First-principles data

crystal, symmetry, system, theory, net magnetic moment [μB/atom]
TiCrS2, "P-3m1, trigonal", "(10-10) slab, 5.9 Å thick film", DFT (PBE), 0.99